We ran SevenNet-l3i5 (machine-learned potential) on Ga2MgO3Se (#1) and found that its V/N is 16.1 A^3/atom.
We ran MACE-MPA-0 (machine-learned potential) on Co2NiW (#123) and found that its bulk elastic modulus is 267 GPa.
When CaRh4P3 (P4/mmm) is calculated with DFT (PBEsol), the bulk elastic modulus is 178 GPa.
When CdGaSc (#187) (fixed ScAgGa cell) is calculated with DFT-LDA, the calculated energy band gap is 0.00 eV.
When ordered LiNbSe1.5S0.5 (#156) (uniaxially strained by +3% along [11-20]) is calculated with HSE06 hybrid DFT (remark: without LO-TO splitting), the highest Γ-point phonon frequency is 419 cm^-1.
When gamma''-NbNi3 (I4/mmm) (+1% uniaxial strain along [001]) is calculated with DFT (PBEsol) (remark: without LO-TO splitting), the highest Γ-point phonon frequency is 247 cm^-1.
When CSiTi2 (#44) is calculated with HSE03 (remark: doubtful: the cells may differ in a second way, such as a distortion that only some of them made, so their differences needn't come from the stated change), the D(E) averaged from about 0.2 eV below to about 0.2 eV above E_F is 0.604 states/eV per atom and the average Fermi velocity is 2.594 10⁵ m/s.
We ran DFT (PBEsol) on Mg2O7Ta2 (#12) and found that its calculated lowest direct bandgap is 4.034 eV.
We ran MS0 on CuLuSi (#186) and found that its D(E) averaged from about 0.2 eV below to about 0.2 eV above E_F is 0.143 states/eV per atom.
When ordered BeCdS0.5Te1.5 (#115) is calculated with MS0, the calculated lowest direct bandgap is 1.339 eV.
We ran r2SCAN+SOC on Ga3Ge4Pt4Zn (#215) and found that its D(E) averaged from about 0.4 eV below to about 0.4 eV above E_F is 0.330 states/eV per atom.
When AsSeY2 (#59) is calculated with DFT-LDA, the lowest zone-center optical phonon frequency (negative if imaginary) is 77.69 cm^-1.
We ran N12 on TiNi6Cd (P4/mmm) and found that its D(E) averaged from about 0.2 eV below to about 0.2 eV above E_F is 1.117 states/eV per atom, its spin polarisation of the electronic states near the Fermi level is -26.83 % and its largest atomic spin magnetic moment is 0.145 μB.
When perovskite F3KMg (#221) is calculated with DFT (PBEsol), the electron band mass is 0.51 m_e.
In experiments on unstrained BaSi2 (phase not stated), the band gap is 1.3 eV (approximate value). When trigonal BaSi2 (P-3m1) (-1.5% biaxial strain in the (11-20) plane) is calculated with r2SCAN+SOC, the calculated energy band gap is 0.00 eV.
We ran PET-OMat-S (machine-learned potential) on AlAu3Pd4 (#139) and found that its bulk elastic modulus is 150 GPa.
When Cs3KCu3Ag (Pmm2) is calculated with PET-OMAD-S (machine-learned potential), the maximum zone-centre vibrational frequency of the computational cell is 242.5 cm^-1 and the E_mix (ref. Cs4Cu3Ag and K4Cu3Ag, both Pmm2) is 5.397 meV/atom.
We ran DFT (PBEsol) on Zn2Cu (P4/nmm) (on the lattice of Ag2Cu) (remark: without LO-TO splitting) and found that its highest Γ-point phonon frequency is 177 cm^-1.
When AgInZr (#194) is calculated with DFT (PBEsol), the lowest zone-center optical phonon frequency (negative if imaginary) is 60.56 cm^-1.
When Cu2InBSe4 (I-4) is calculated with MS2 (remark: doubtful: it includes the strain energy of another functional's geometry), the E_mix (ref. CuInSe2 and CuBSe2, both I-42d) is 27.01 meV/atom.
We ran SOGGA11 on CaCd2Rb2Te4 (#12) and found that its V/N is 42.9 A^3/atom.
We ran PET-MAD-S 1.6 (machine-learned potential) on AgHfZn (#129) and found that its V/N is 17.8 A^3/atom.
We ran DFT (PBEsol) on MgCd2ZnS4 (P-42m) and found that its V/N is 22.7 A^3/atom.
We ran r2SCAN meta-GGA on Cs2I6Te (#225) (remark: doubtful) and found that its hole effective mass (harmonic mean over directions) is 0.895 m_e.